Computed values

At the DFT-r2SCAN level, monoclinic Zn2ScY6 [C2/m] shows a resistivity–mean free path product along the worst axis of 39.6 ×10⁻¹⁶ Ω m² and a spin polarization P of the electric current of 6 %.

At the DFT-HSE06 level, tetragonal PdCs3H5 [P4/mbm] shows a calculated min. direct gap of 3.38 eV and a calculated band gap with SOC of 3.16 eV.

At the DFT-r2SCAN level, Ba2AlO3F [P4/nmm] shows a first-order pressure coefficient of the electronic gap of -12.6 meV/GPa, a calculated slope of E_g versus the natural logarithm of volume of 1.19 eV, a calculated V(∂E_g^dir/∂V) of 1.78 eV and a bulk modulus (K) of 94.7 GPa.

At the DFT-r2SCAN level, tetragonal InRh4Ca2As3 [P-4m2] shows an Im ε_inter at ħω = 0.5 eV of 57, an Im ε_inter at ħω = 0.75 eV of 57, an Im ε_inter at ħω = 1 eV of 37, an Im ε_inter at ħω = 1.25 eV of 29, an Im ε_inter at ħω = 1.5 eV of 20 and an Im ε_inter at ħω = 2 eV of 14.

At the DFT-HSE06 level, triclinic C21H16N2 [P-1] shows a calculated VBM–CBM gap of 4.15 eV.

At the r2SCAN+U level, La18Ni12O41 [Cm] shows a shortest Ni–O bond length of 1.88 Å and a shortest La–O bond length of 2.33 Å.

According to DFT-r2SCAN, hexagonal Co5Si3 [P6_3/mcm] has a net magnetic moment μ of 0.59 μB/atom.

According to r2SCAN+rVV10, triclinic C12H15Cl3 [P-1] has a V/N of 9.6 Å³/atom.